Simulation summary

Calculations on Fe4MnPtPd2 (Pmmm) (2 + 2 superlattice) with revPBE yield a density of states within about 0.4 eV of the Fermi level of 1.040 states/eV per atom, a spin polarisation near the Fermi level of -30.66 % and a largest spin moment on one atom of 2.942 μB.

With PET-OMAD-S (machine-learned potential), we obtain for ordered Hg0.5Zn0.5Se0.5Te0.5 (Pmm2) a formation energy of -0.33 eV/atom.

With DFT-r2SCAN, we obtain for Sn3HfSe4S4 (R-3m) (superlattice with a 2 + 2 repeat) a hole mass (harmonic mean over directions) of 0.437 m_e.

Calculations on ordered BaTe0.5Se0.5 (P4/mmm) (superlattice with a 3 + 3 repeat) with DFT-PBEsol yield a density of 5.128 g/cm³, a mean distance to the nearest neighbour of 3.313 Å, a lattice constant a of 4.800 Å, a lattice constant c of 20.29 Å, a mean distance from Te to its 6 nearest neighbours of 3.425 Å and a mean distance from Se to its 6 nearest neighbours of 3.355 Å.

Calculations on Cu4Ag2NiCo (P4/nmm) (superlattice with a 2 + 2 repeat) with DFT-PBEsol yield a density of 9.786 g/cm³, a mean distance to the nearest neighbour of 2.579 Å, a lattice constant a of 3.749 Å, a lattice constant c of 14.19 Å, a mean distance from Ni to its 12 nearest neighbours of 2.602 Å and a mean distance from Co to its 12 nearest neighbours of 2.606 Å.

Calculations on a two-dimensional crystal of niobium disulfide (180°-twisted bilayer, S-on-S stacking) with PBE+D3(BJ) yield a density of states within about 0.2 eV of the Fermi level of 0.848 states/eV per atom and a binding energy of the two layers of 0.380 J/m².

Calculations on ordered Ti0.5Zr0.5N (P-6m2) with DFT-PBE yield a density of states within about 0.4 eV of the Fermi level of 0.311 states/eV per atom.

Calculations on a two-dimensional crystal of ordered In0.5Ga0.5S (2L, θ = 180°, S atop Ga) with DFT (LDA) (remark: doubtful) yield an electron affinity of 4.63 eV.